formula	space group	system	theory	remark	result	measured
triclinic BaMnNbO5	P-1, no. 2	-	r2SCAN+U	-	E_form -2.9 eV atom⁻¹	-
hexagonal ScMgCCl	P63mc, no. 186	-	r2SCAN meta-GGA	-	magnetization M 0.0 μ_B/atom	-
tetragonal BePdW2O8	P42/m, no. 84	-	HSE06 hybrid DFT	-	calculated minimum direct energy gap 3.66 eV; bandgap calculated with spin–orbit coupling (SOC) 3.64 eV	-
Cu4V3O8	R3	-	r2SCAN+U	the magnetic order is undecided	largest atomic magnetic moment 0.79 μB; volume magnetization μ_0M 0.21 T; energy of the lowest non-ferromagnetic order relative to the ferromagnetic state 0.0 meV per magnetic atom	-
orthorhombic ordered In0.5GaAl0.5O3	Pmma, no. 51	-	r2SCAN meta-GGA	-	mass density 5.98 g/cm³; formation energy with respect to competing phases 60 meV atom⁻¹; energy of cohesion 5.15 eV atom⁻¹	-
tetragonal Sc2Ge	I4/mmm, no. 139	-	r2SCAN meta-GGA	-	largest atomic magnetic moment 0.47 μB; volume magnetization μ_0M 0.08 T; magnitude of the spin polarization at the Fermi level 17 %; energy of the lowest non-ferromagnetic order relative to the ferromagnetic state 8 meV per magnetic atom	-
rhombohedral Mg3Mn2O5	R-3m, no. 166	double counting: following, bands: pbesol, kelvin: 600	PBEsol+DMFT at 600 K, paramagnetic	-	E_g (DMFT, paramagnetic) 4.5 eV; DMFT long-time local moment along one axis in the paramagnetic state, maximum over sites 4.85 μB; largest single-axis instantaneous local moment from dynamical mean-field theory 4.86 μB	-
sapphire (Al2O3)	-	(11-23) face	r2SCAN meta-GGA	-	surface energy σ 2.2 J/m2	Al2O3 (R-3c): mean surface energy 1 J/m² (from equilibrium with liquid nickel, sessile drop)
MoTc2Ni3Si3	Pnma	-	r2SCAN meta-GGA	-	E_form -0.5 eV atom⁻¹	-
Ni2FeGa	Fm-3m	(211) surface	r2SCAN meta-GGA	-	work function 4.5 eV	-
Zr3Ti3MnSb2	P-62m	-	r2SCAN meta-GGA	-	bulk modulus K 114 GPa	-
orthorhombic CaSc2O4	Cmcm, no. 63	-	r2SCAN meta-GGA	-	bulk modulus K 162 GPa	-
trigonal CaMgTe2	P3m1, no. 156	-	r2SCAN+rVV10	-	atomic volume 33 Å3/atom	-
orthorhombic Y2ZnGeO6	Pca21, no. 29	-	PET-MAD, harmonic, on a structure that the potential relaxed and DFT didn't	-	frequency of the softest zone-centre optic mode with a machine-learning interatomic potential (negative when imaginary) 78 cm^-1; MLIP highest zone-center phonon frequency without the non-analytical correction 732 cm^-1; lowest phonon frequency at cell-doubling wavevectors from a machine-learning potential (negative if imaginary) 55 cm^-1; MLIP minimum phonon frequency ω_min (negative if imaginary, otherwise 0) 0 cm^-1; upper limit of the phonon spectrum predicted by an ML potential 745 cm^-1; average phonon frequency from a machine-learning interatomic potential 347 cm^-1	-
orthorhombic Sb2Te3	Pbcn, no. 60	-	r2SCAN meta-GGA	-	mass density 5.81 g/cm³; formation energy with respect to competing phases 85 meV atom⁻¹; energy of cohesion 2.42 eV atom⁻¹	Sb2Te3 (R-3m): density 6.44 g/cm³ (298 K), cohesive energy 2.53 eV per atom (heats of formation)
cubic Cs3AuIn6	Pm-3m, no. 221	-	r2SCAN meta-GGA	-	atomic volume 39 Å3/atom	-
tetragonal NiCuSi2	I-4m2, no. 119	-	r2SCAN meta-GGA	-	mass density 5.89 g/cm³; formation energy with respect to competing phases 25 meV atom⁻¹; energy of cohesion 4.73 eV atom⁻¹; Fermi-level density of states 0.24 per eV per atom	-
Re(NH3)2O(OH)2·2H2O	C2	-	HSE06+D3	-	E_form -0.8 eV atom⁻¹	-
(11-22)-oriented trigonal Ti3CrCo6Si2 surface	P3m1, no. 156	-	r2SCAN meta-GGA	-	surface energy σ 2.5 J/m2	-
(011)-oriented orthorhombic CaSn2O4 surface	Imma, no. 74	-	r2SCAN meta-GGA	-	surface energy σ 0.6 J/m2	-
YThCrCoSi4	Pmmn	(016) surface	r2SCAN meta-GGA	-	surface energy σ 1.6 J/m2	-
Sc2Si	I4/mcm	-	r2SCAN meta-GGA	-	magnetization M 0.6 μ_B/atom	-
monoclinic Mg3ScAlN4	P21/c, no. 14	-	r2SCAN meta-GGA	-	mass density 3.18 g/cm³; formation energy with respect to competing phases 16 meV atom⁻¹; energy of cohesion 4.89 eV atom⁻¹	-
orthorhombic ordered Sc0.75Ga0.25N	Pmn21, no. 31	-	r2SCAN meta-GGA	-	atomic volume 12 Å3/atom	-
monoclinic Nb7O17	C2/c, no. 15	-	r2SCAN meta-GGA	-	atomic volume 12 Å3/atom	-
Hf4Zr3GeO16	I-4m2	(101) surface	r2SCAN meta-GGA	-	surface energy σ 1.3 J/m2	-
tetragonal Y7Zn2H10	I4/mmm, no. 139	-	r2SCAN meta-GGA	-	shear modulus G 51 GPa; Young's modulus 125 GPa	-
monoclinic In13P11S3	Cc, no. 9	-	HSE06 hybrid DFT	-	calculated minimum direct energy gap 1.52 eV	-
orthorhombic MgVO2	Pmmn, no. 59	-	r2SCAN+U	-	magnetization M 0.0 μ_B/atom	-
(011)-oriented monoclinic LiNd2OsO6 surface	P21/c, no. 14	-	r2SCAN meta-GGA	4f levels left out	ionization potential 3.6 eV	-
orthorhombic Sr27Se20S6	Immm, no. 71	-	r2SCANh	-	E_form -2.4 eV atom⁻¹	-
cubic NaCaSb	F-43m, no. 216	-	r2SCAN meta-GGA	-	E_form -1.0 eV atom⁻¹	-